| crystal | space group | case | theory | result |
|---|---|---|---|---|
| hexagonal WSbBr | P6̄m2 | - | LDA | DOS near EF (about ±0.2 eV) 0.808 states/eV per atom |
| monoclinic NbMoSe₄ | Cm | - | r²SCAN+rVV10 | DOS near EF (about ±0.2 eV) 0.516 states/eV per atom |
| cubic NbRu₂Ir | Fm3̄m | - | RPBE | DOS near EF (about ±0.2 eV) 2.121 states/eV per atom; ⟨vF⟩ 2.239 10⁵ m/s |
| tetragonal LaFe₂Pb₂ | I4/mmm | - | MS2 | DOS near EF (about ±0.2 eV) 0.615 states/eV per atom; spin polarization P close to the Fermi level -29.21 %; largest atomic spin magnetic moment 2.783 μ_B |
| trigonal Li₂F | P3̄m1 | on the lattice of Ag2F | LDA | DOS near EF (about ±0.2 eV) 0.153 states/eV per atom; ⟨vF⟩ 7.654 10⁵ m/s |
| trigonal In₂GaNAs₂ | P3m1 | - | r2SCAN | DOS near EF (about ±0.2 eV) 0.156 states/eV per atom |
| Mn2FeCo | P4mm | -0.75% biaxial strain in the (110) plane | PBE | DOS near EF (about ±0.2 eV) 0.970 states/eV per atom; ⟨vF⟩ 1.882 10⁵ m/s; spin polarization P close to the Fermi level 55.62 %; largest atomic spin magnetic moment 2.568 μ_B; elastic strain energy 1.614 meV atom⁻¹; average in-plane stress (tensile positive) -2.823 GPa |
| trigonal HfNb₂C₂Si | P3m1 | - | r2SCAN | DOS near EF (about ±0.2 eV) 0.404 states/eV per atom |